compound, symmetry, system, theory, remark, Eb (positive if bound) [eV]
Ru, #194, "Al-F pair (Al on Ru's site and F off-centre on a vacant Ru site), cell with 96 lattice sites, actual separation 1.83 Å, nominal site separation 2.71 Å, 3 bridging host atoms, F 4-fold coordinated to Ru", RPBE on rescaled r2SCAN geometries, "the same calculation in r2SCAN missed its lab check on indium's pairs in Cu and Ag; may include binding to the vacancy beside F; the interaction reaches far, so further shells and periodic images may matter", 0.668